Computed values

| formula | case | theory | remark | result |
|---|---|---|---|---|
| one oxygen atom introduced into the amorphous Ta2N structure | mean over sampled cells, zero-point vibrations neglected | RPBE on rescaled r2SCAN geometries | not checked against measurements; for H in metallic glasses such barriers are mostly above the measured ones; a learned potential made the glass | permeation activation energy E_P per atom relative to O2 gas in its triplet state -1.63 eV |
| an extra H atom in amorphous Ta50N32O18 | in one cell, at the highest saddle of the easiest endless path, with nearby atoms Ta 1.86, Ta 1.93, Ta 1.96 Å away, without zero-point energy | r2SCAN | not checked against measurements; for H in metallic glasses such barriers are mostly above the measured ones; a learned potential made the glass | overall activation barrier per atom for permeation from H2 in the gas phase 0.58 eV; energy barrier to diffusion E_diff 1.26 eV |
| one fluorine atom introduced into the amorphous WSi2 structure | in one cell, at the highest saddle of the easiest endless path, with nearby atoms Si 1.70, W 2.15, Si 2.49 Å away, without zero-point energy | PBEsol on rescaled r2SCAN geometries | not checked against measurements; an unconverged hop may be higher; for H in metallic glasses such barriers are mostly above the measured ones; a learned potential made the glass | overall activation barrier per atom for permeation from F2 in the gas phase -0.12 eV |
| one oxygen atom introduced into the amorphous Ti37Al27C36 structure | in one cell, at the highest saddle of the easiest endless path, with nearby atoms Al 1.77, Al 1.78, Ti 2.12 Å away, without zero-point energy | RPBE on rescaled r2SCAN geometries | not checked against measurements; for H in metallic glasses such barriers are mostly above the measured ones; a learned potential made the glass | permeation activation energy E_P per atom relative to O2 gas in its triplet state -2.44 eV; energy barrier to diffusion E_diff 1.31 eV |
| one hydrogen atom introduced into the amorphous Ti35Si22N43 structure | in one cell, at the highest saddle of the easiest endless path, with nearby atoms Si 1.63, Si 1.82, N 2.33 Å away, without zero-point energy | r2SCAN | not checked against measurements; for H in metallic glasses such barriers are mostly above the measured ones; a learned potential made the glass | overall activation barrier per atom for permeation from H2 in the gas phase 1.21 eV; energy barrier to diffusion E_diff 1.52 eV |
| one nitrogen atom introduced into the amorphous Ti37Al27C36 structure | in one cell, at the highest saddle of the easiest endless path, with nearby atoms Al 1.81, Al 1.89, Ti 1.89 Å away, without zero-point energy | RPBE on rescaled r2SCAN geometries | not checked against measurements; for H in metallic glasses such barriers are mostly above the measured ones; a learned potential made the glass | overall activation barrier per atom for permeation from N2 in the gas phase -0.16 eV; energy barrier to diffusion E_diff 1.63 eV |
| one boron atom introduced into the amorphous MoN structure | in one cell, at the highest saddle of the easiest endless path, with nearby atoms N 2.09, Mo 2.10, Mo 2.16, Mo 2.19, Mo 2.19, Mo 2.22 Å away, without zero-point energy | r2SCAN | not checked against measurements; for H in metallic glasses such barriers are mostly above the measured ones; a learned potential made the glass | activation energy of permeation (per atom, from α-rhombohedral B) 1.55 eV; energy barrier to diffusion E_diff 1.70 eV |
| one oxygen atom introduced into the amorphous Ru70Ta30 structure | in one cell, at the highest saddle of the easiest endless path, with nearby atoms Ta 1.96, Ta 1.97, Ru 2.12 Å away, without zero-point energy | r2SCAN | not checked against measurements; for H in metallic glasses such barriers are mostly above the measured ones; a learned potential made the glass | permeation activation energy E_P per atom relative to O2 gas in its triplet state -0.74 eV; energy barrier to diffusion E_diff 1.68 eV |
| one fluorine atom introduced into the amorphous Ti37Al27C36 structure | in one cell, at the highest saddle of the easiest endless path, with nearby atoms Al 1.73, Ti 2.01, Al 2.54 Å away, without zero-point energy | RPBE on rescaled r2SCAN geometries | not checked against measurements; a cell of the glass isn't fully settled; for H in metallic glasses such barriers are mostly above the measured ones; a learned potential made the glass | overall activation barrier per atom for permeation from F2 in the gas phase -2.03 eV; energy barrier to diffusion E_diff 1.49 eV |
| an extra O atom in amorphous Ru72B28 | mean over cells, without zero-point energy | RPBE on rescaled r2SCAN geometries | not checked against measurements; leaves out a cell with no converged saddle; for H in metallic glasses such barriers are mostly above the measured ones; a learned potential made the glass | permeation activation energy E_P per atom relative to O2 gas in its triplet state 1.35 eV; energy barrier to diffusion E_diff 1.44 eV |
| one chlorine atom introduced into the amorphous Ti42Si8N50 structure | in one cell, at the highest saddle of the easiest endless path, with nearby atoms Si 2.08, Ti 2.35, Ti 2.67, Ti 2.73 Å away, without zero-point energy | RPBE on rescaled r2SCAN geometries | not checked against measurements; the glass itself settled at a saddle, which makes this unsure; for H in metallic glasses such barriers are mostly above the measured ones; a learned potential made the glass | overall activation barrier per atom for permeation from Cl2 in the gas phase 2.07 eV |
| one oxygen atom introduced into the amorphous WN structure | mean over sampled cells, zero-point vibrations neglected | PBEsol on rescaled r2SCAN geometries | not checked against measurements; one hop may have a higher saddle; an unconverged hop may be higher; leaves out a cell with no converged saddle; for H in metallic glasses such barriers are mostly above the measured ones; a learned potential made the glass | permeation activation energy E_P per atom relative to O2 gas in its triplet state -0.21 eV |
| one nitrogen atom introduced into the amorphous Ta4N5 structure | one simulation box, energy maximum along the lowest-barrier percolating route, surrounded by Ta at 1.87, 1.93 and 2.06 Å, before zero-point correction | PBEsol on rescaled r2SCAN geometries | not checked against measurements; an unconverged hop may be higher; exchange with the host's own atoms wasn't searched, and may be easier; for H in metallic glasses such barriers are mostly above the measured ones; a learned potential made the glass | overall activation barrier per atom for permeation from N2 in the gas phase 1.77 eV |
| an extra F atom in amorphous Ta36Si14N50 | in one cell, at the highest saddle of the easiest endless path, with nearby atoms Si 1.88, Ta 2.07, Si 2.16 Å away, without zero-point energy | r2SCAN | not checked against measurements; for H in metallic glasses such barriers are mostly above the measured ones; a learned potential made the glass | overall activation barrier per atom for permeation from F2 in the gas phase -1.59 eV; energy barrier to diffusion E_diff 2.65 eV |
| one hydrogen atom introduced into the amorphous Ti37Al27C36 structure | in one cell, at the highest saddle of the easiest endless path, with nearby atoms Al 1.78, Ti 1.89, Ti 2.19 Å away, without zero-point energy | RPBE on rescaled r2SCAN geometries | not checked against measurements; for H in metallic glasses such barriers are mostly above the measured ones; a learned potential made the glass | overall activation barrier per atom for permeation from H2 in the gas phase 0.70 eV; energy barrier to diffusion E_diff 0.79 eV |
| one hydrogen atom introduced into the amorphous Ti42Si8N50 structure | mean over sampled cells, zero-point vibrations neglected | RPBE on rescaled r2SCAN geometries | not checked against measurements; for H in metallic glasses such barriers are mostly above the measured ones; a learned potential made the glass | overall activation barrier per atom for permeation from H2 in the gas phase 1.29 eV |
| an extra F atom in amorphous W2N | in one cell, at the highest saddle of the easiest endless path, with nearby atoms W 2.07, N 2.24, N 2.27, N 2.35, W 2.49 Å away, without zero-point energy | PBEsol on rescaled r2SCAN geometries | not checked against measurements; for H in metallic glasses such barriers are mostly above the measured ones; a learned potential made the glass | overall activation barrier per atom for permeation from F2 in the gas phase 0.31 eV |
| an extra F atom in amorphous Ti42Si8N50 | mean over cells, without zero-point energy | RPBE on rescaled r2SCAN geometries | not checked against measurements; for H in metallic glasses such barriers are mostly above the measured ones; a learned potential made the glass | overall activation barrier per atom for permeation from F2 in the gas phase -1.50 eV |
| one fluorine atom introduced into the amorphous Ta2N structure | mean over sampled cells, zero-point vibrations neglected | PBEsol on rescaled r2SCAN geometries | not checked against measurements; a cell of the glass isn't fully settled; for H in metallic glasses such barriers are mostly above the measured ones; a learned potential made the glass | overall activation barrier per atom for permeation from F2 in the gas phase -0.75 eV |
| one chlorine atom introduced into the amorphous Ta36Si14N50 structure | in one cell, at the highest saddle of the easiest endless path, with nearby atoms Ta 2.25, N 2.30, Ta 2.31, Ta 2.45, N 2.53, Ta 2.79 Å away, without zero-point energy | RPBE on rescaled r2SCAN geometries | not checked against measurements; for H in metallic glasses such barriers are mostly above the measured ones; a learned potential made the glass | overall activation barrier per atom for permeation from Cl2 in the gas phase 3.97 eV |
| one nitrogen atom introduced into the amorphous WSi2 structure | mean over sampled cells, zero-point vibrations neglected | PBEsol on rescaled r2SCAN geometries | not checked against measurements; for H in metallic glasses such barriers are mostly above the measured ones; a learned potential made the glass | overall activation barrier per atom for permeation from N2 in the gas phase 1.04 eV; energy barrier to diffusion E_diff 1.93 eV |
| one oxygen atom introduced into the amorphous Ta4N5 structure | mean over sampled cells, zero-point vibrations neglected | r2SCAN | not checked against measurements; a lower path may have been missed; for H in metallic glasses such barriers are mostly above the measured ones; a learned potential made the glass | permeation activation energy E_P per atom relative to O2 gas in its triplet state -1.06 eV |
| one oxygen atom introduced into the amorphous TiSi structure | in one cell, at the highest saddle of the easiest endless path, with nearby atoms Si 1.71, Ti 1.95, Ti 2.25, Ti 2.26, Ti 2.47 Å away, without zero-point energy | r2SCAN | not checked against measurements; for H in metallic glasses such barriers are mostly above the measured ones; a learned potential made the glass | permeation activation energy E_P per atom relative to O2 gas in its triplet state -1.97 eV; energy barrier to diffusion E_diff 2.10 eV |
| an extra O atom in amorphous Ir45Ta55 | in one cell, at the highest saddle of the easiest endless path, with nearby atoms Ta 1.96, Ta 2.00, Ta 2.01, Ir 2.19 Å away, without zero-point energy | PBEsol on rescaled r2SCAN geometries | not checked against measurements; for H in metallic glasses such barriers are mostly above the measured ones; a learned potential made the glass | permeation activation energy E_P per atom relative to O2 gas in its triplet state -1.53 eV; energy barrier to diffusion E_diff 2.42 eV |
| one nitrogen atom introduced into the amorphous Ta36Si14N50 structure | one simulation box, energy maximum along the lowest-barrier percolating route, surrounded by Ta at 1.89, 1.99 and 2.23 Å, before zero-point correction | r2SCAN | not checked against measurements; a saddle's energy may be too low, if the glass itself settled; exchange with the host's own atoms wasn't searched, and may be easier; for H in metallic glasses such barriers are mostly above the measured ones; a learned potential made the glass | overall activation barrier per atom for permeation from N2 in the gas phase 1.20 eV |
| an extra O atom in amorphous Ta36Si14N50 | in one cell, at the highest saddle of the easiest endless path, with nearby atoms Si 1.80, Si 1.86, Ta 2.11, Ta 2.17 Å away, without zero-point energy | RPBE on rescaled r2SCAN geometries | not checked against measurements; for H in metallic glasses such barriers are mostly above the measured ones; a learned potential made the glass | permeation activation energy E_P per atom relative to O2 gas in its triplet state -0.96 eV; energy barrier to diffusion E_diff 2.77 eV |
| one nitrogen atom introduced into the amorphous Ta2N structure | mean over sampled cells, zero-point vibrations neglected | PBEsol on rescaled r2SCAN geometries | not checked against measurements; exchange with the host's own atoms wasn't searched, and may be easier; for H in metallic glasses such barriers are mostly above the measured ones; a learned potential made the glass | overall activation barrier per atom for permeation from N2 in the gas phase -0.38 eV; energy barrier to diffusion E_diff 2.11 eV |
| one hydrogen atom introduced into the amorphous Ni50Zr50 structure | mean over sampled cells, zero-point vibrations neglected | RPBE on rescaled r2SCAN geometries | the same calculation in r2SCAN missed its lab check on diffusion barriers; for H in metallic glasses such barriers are mostly above the measured ones; a learned potential made the glass | overall activation barrier per atom for permeation from H2 in the gas phase 0.00 eV |
| one chlorine atom introduced into the amorphous WN structure | mean over sampled cells, zero-point vibrations neglected | PBEsol on rescaled r2SCAN geometries | not checked against measurements; leaves out a cell with no converged saddle; for H in metallic glasses such barriers are mostly above the measured ones; a learned potential made the glass | overall activation barrier per atom for permeation from Cl2 in the gas phase 4.76 eV |
| one hydrogen atom introduced into the amorphous TaN structure | one simulation box, energy maximum along the lowest-barrier percolating route, surrounded by Ta at 1.82, 1.83 and 1.85 Å, before zero-point correction | PBEsol on rescaled r2SCAN geometries | not checked against measurements; for H in metallic glasses such barriers are mostly above the measured ones; a learned potential made the glass | overall activation barrier per atom for permeation from H2 in the gas phase 0.32 eV; energy barrier to diffusion E_diff 0.63 eV |
| one fluorine atom introduced into the amorphous Mo2C structure | in one cell, at the highest saddle of the easiest endless path, with nearby atoms Mo 2.04, Mo 2.12, Mo 2.28, C 2.30, Mo 2.50, Mo 2.58 Å away, without zero-point energy | PBEsol on rescaled r2SCAN geometries | not checked against measurements; for H in metallic glasses such barriers are mostly above the measured ones; a learned potential made the glass | overall activation barrier per atom for permeation from F2 in the gas phase 0.33 eV |
| one carbon atom introduced into the amorphous W2N structure | one simulation box, energy maximum along the lowest-barrier percolating route, surrounded by W at 1.92, 1.99 and 2.01 Å, before zero-point correction | r2SCAN | not checked against measurements; for H in metallic glasses such barriers are mostly above the measured ones; a learned potential made the glass | activation energy of permeation (per atom, from diamond) 1.91 eV |